First-principles data

Task: estimate the HSE06 with spin-orbit coupling, on the junction's k-mesh result for ordered In0.875Ga0.125Se [R3m].
Answer: calculated Eg of the junction material (with SOC) 1.25 eV

Q: What does HSE06 with spin-orbit coupling, on the junction's k-mesh give for BeZnCuAg3Si2Se7S [P1]?
A: The calculated Eg of the junction material (with SOC) is 2.30 eV.

Q: What does HSE06 with spin-orbit coupling, on the junction's k-mesh give for GaInZnAsPS [Cm] (donors: 5, acceptors: 5, bias: 0.3)?
A: The calculated Eg of the junction material (with SOC) is 1.54 eV.

Q: What does HSE06 with spin-orbit coupling, on the junction's k-mesh give for Ga3InMg4Sb4Se4 [Pm]?
A: The calculated Eg of the junction material (with SOC) is 0.96 eV.

Task: estimate the HSE06 with spin-orbit coupling, on the junction's k-mesh result for SnGa2BeAs4 [I-42m].
Answer: calculated Eg of the junction material (with SOC) 1.40 eV

Task: estimate the HSE06 with spin-orbit coupling, on the junction's k-mesh result for SbSeS5 [P1].
Answer: calculated Eg of the junction material (with SOC) 2.35 eV